Calculations on the point defect Va(Sn)[0] in intermetallic Ru2InSn (space group No. 123) (32-atom supercell) with GGA-PBEsol yield a mean density of states in a window of roughly ±0.4 eV centred on EF of 0.930 states/eV per atom. Calculations on intermetallic Co3Ni5Cu2 (space group No. 156) with HSE12s yield a mean density of states in a window of roughly ±0.4 eV centred on EF of 0.344 states/eV per atom and a largest local magnetic moment (spin contribution) of 2.269 μ_B.